First-principles data

r2SCAN+rVV10 run on polar orthorhombic (Pca21) HfO2 with Te on 3.12% of the cation sites, stress-free, one quasi-random Hf31TeO64 cell, uniform polarization reversal through the tetragonal structure finished: volume per cation site (at the transition state) = 33.32 Å³, calculated band gap (at the transition state) = 4.13 eV